First-principles data

Compound & Symmetry & Case & Theory & Remark & Result \\
\hline
HfPd5Mg6Br36 & P321 & magnesium-site lithium (LiMg) & r2SCAN+rVV10, against HSE06's band edges & - & deepest defect transition level, from the nearer of the VBM and CBM 0.96 eV; E_A − E_V 0.96 eV \\
Ag2S3 & Fdd2 & sulfur-site chlorine (ClS) & a hydrogen-like model (on r2SCAN+rVV10's band mass) & a hydrogen-like estimate & deepest defect transition level, from the nearer of the VBM and CBM 0.07 eV; E_A − E_V 0.07 eV \\
realgar (tetraarsenic tetrasulfide) & P21/c & hydrogen interstitial (H(i)) & r2SCAN+rVV10, against HSE06's band edges & - & deepest defect transition level, from the nearer of the VBM and CBM 1.26 eV; donor ionization energy 1.29 eV; E_A − E_V 1.26 eV; ΔE_form(H_i, q = +1) at the VBM 0.29 eV \\
ZrBa4O6 & R-3c & barium-site potassium (KBa) & r2SCAN, against HSE06's band edges & - & deepest defect transition level, from the nearer of the VBM and CBM 0.63 eV; E_A − E_V 0.63 eV; classical capture barrier 2.18 eV; acceptor-related emission peak energy 2.95 eV \\
Be3B7N7Te3 & P-3 & interstitial H & r2SCAN+rVV10, against HSE06's band edges & - & deepest defect transition level, from the nearer of the VBM and CBM 0.69 eV; donor ionization energy 1.79 eV; E_A − E_V 0.69 eV; ΔE_form(H_i, q = +1) at the VBM 1.60 eV \\
LiAl7As6S2 & P-4m2 & Ge on As's site & r2SCAN+rVV10, against HSE06's band edges & - & deepest defect transition level, from the nearer of the VBM and CBM 0.64 eV; depth of the impurity acceptor level above the top of the valence band 0.64 eV \\
BiAg3S3 & R3c & bismuth-site lead (PbBi) & a hydrogen-like model (on r2SCAN's band mass) & a hydrogen-like estimate & deepest defect transition level, from the nearer of the VBM and CBM 0.03 eV; depth of the impurity acceptor level above the top of the valence band 0.03 eV \\
W2Ba3O9 & R-3c & barium-site potassium (KBa) & r2SCAN, against HSE06's band edges & - & deepest defect transition level, from the nearer of the VBM and CBM 1.23 eV; E_A − E_V 1.23 eV \\
MgCu2GeTe4 & I-42m & hydrogen interstitial (H(i)) & r2SCAN+rVV10, against HSE06's band edges & - & deepest defect transition level, from the nearer of the VBM and CBM 0.36 eV; donor ionization energy 0.36 eV; E_A − E_V 0.52 eV; ΔE_form(H_i, q = +1) at the VBM 1.35 eV \\
germanium disulfide (GeS2) & Fdd2 & germanium-site gallium (GaGe) & r2SCAN, against HSE06's band edges & - & deepest defect transition level, from the nearer of the VBM and CBM 1.15 eV; E_A − E_V 1.15 eV \\
ordered CdTe0.25Se0.75 & Pmm2 & cadmium-site sodium (NaCd) & r2SCAN+rVV10, against HSE06's band edges & - & deepest defect transition level, from the nearer of the VBM and CBM 0.35 eV; depth of the impurity acceptor level above the top of the valence band 0.35 eV \\
TiGeO4 & Cmmm & Al on Ti's site & r2SCAN, against HSE06's band edges & - & deepest defect transition level, from the nearer of the VBM and CBM 0.42 eV; E_A − E_V 0.42 eV; classical capture barrier 0.56 eV; acceptor-related emission peak energy 1.49 eV \\
PtBeBr6 & P-1 & beryllium-site lithium (LiBe) & r2SCAN+rVV10, against HSE06's band edges & relaxed again to a volume 8% smaller than its try's & deepest defect transition level, from the nearer of the VBM and CBM 0.80 eV; E_A − E_V 0.80 eV \\
ordered In0.25Al0.75P & Pmc21 & phosphorus-site silicon (SiP) & r2SCAN, against HSE06's band edges & - & deepest defect transition level, from the nearer of the VBM and CBM 0.70 eV; depth of the impurity acceptor level above the top of the valence band 0.70 eV \\
TaAu2CuTe4 & Pma2 & hydrogen interstitial (H(i)) & r2SCAN+rVV10, against HSE06's band edges & - & deepest defect transition level, from the nearer of the VBM and CBM 0.42 eV; donor ionization energy 1.17 eV; E_A − E_V 0.42 eV; ΔE_form(H_i, q = +1) at the VBM 1.37 eV \\
AgPS & Pnma & silver-site palladium (PdAg) & r2SCAN, against HSE06's band edges & - & deepest defect transition level, from the nearer of the VBM and CBM 0.35 eV; E_A − E_V 0.35 eV; classical capture barrier 0.22 eV; acceptor-related emission peak energy 0.38 eV \\